Calculated properties

Calculations on a C atom (in C6H19BHfN3O2; bonded to 3 H and N; one of 6 alike) of the adsorbed product of the step B-O-H* + Hf(NMe2)4 → B-O-Hf(NMe2)3* + HNMe2 (earlier: BCl3 binds at O-H and loses Cl as HCl, then H2O replaces the grafted group's Cl with OH, releasing HCl (twice)) on silanol-terminated SiO2 (α-cristobalite, (101) face) with 4.9 single ≡Si–OH sites per nm² (θ = 0.61 nm⁻²) with r2SCAN on r2SCAN+rVV10 geometries (remark: the product may have lower forms) yield a Bader charge of C (ground state) of 0.39 e, a Bader charge of C (with the core hole, counting its charge) of -0.72 e, an adsorbate's gain of Bader electrons with the core hole (which overstates the charge transfer) of 0.08 and a range of the initial-state C 1s shifts over the like atoms (highest less lowest) of 0.38 eV.